Calculated properties

Within LDA, Ga5N4Sb (Imm2, no. 44) (on the lattice of Ga5N4As) is found to have an electronic DOS in a window of about ±0.2 eV centered on the Fermi energy of 0.130 states/eV per atom.
Al2B2AsP3 (Pm, no. 6) was studied in PBEsol, where its minimum optical phonon frequency ω_min at the Γ point (imaginary modes negative) equals 93.42 1/cm.
SrCa2Zn3 (P4/mmm, no. 123) was studied in PBEsol, where its electronic DOS in a window of about ±0.2 eV centered on the Fermi energy equals 0.684 states/eV per atom, its VRH shear modulus G equals 22.35 GPa, its E_Hill equals 54.91 GPa, its C11 equals 55.56 GPa, its C12 equals 22.47 GPa and its C13 equals 23.34 GPa.
Within LDA, CsCuC2 (P4/mmm, no. 123) is found to have a minimum optical phonon frequency ω_min at the Γ point (imaginary modes negative) of 18.88 1/cm.
Within HSE06, Cd3HgZn2Te6 (Cm, no. 8) (+3% biaxial strain in the (100) plane) is found to have a distance from cadmium to the furthest atom in its first coordination sphere of 2.872 Å and a lattice strain perpendicular to the (100) planes of -3.715 %.
RbMgAsBr6 (P312, no. 149) was studied in G0W0+BSE, where its binding energy of the first direct exciton equals 0.959 eV, its lowest bright exciton energy equals 3.998 eV and its 589 nm refractive index with excitonic contributions included equals 2.053.
RaSrSTe (R3m) (+2% uniaxial strain along [0001]) was studied in PBEsol, where its static dielectric constant ε0 equals 14.
Within PBEsol, Ge5S4Te (I-4m2, no. 119) is found to have a calculated density of 4.840 g cm⁻³, a mean nearest-neighbour (NN) spacing of 2.552 Å, an a-axis length of 4.870 Å, a c lattice constant of 17.91 Å and a mean Ge-site bond distance (CN = 4) of 2.615 Å.